Ca-Hf-Pt compound CaHf2Pt3 in P4/mmm, #123 / DFT-r2SCAN / mean atomic volume: 19.7 Å3/atom
SrBaPCl in P3m1, #156 / TPSSh / calculated minimum direct band gap: 2.467 eV
Li-Ca-Ru-Ga compound LiCaRuGa3 in R3m, #160, -0.75% biaxial strain in the (0001) plane / DFT-HSE06 / lowest ω_opt(Γ) (< 0 if imaginary): 113.9 cm⁻¹
calcium manganese oxide (CaMn3O6) in R3, #146 / PBEsol+DMFT / calculated VBM–CBM gap: 2.34 eV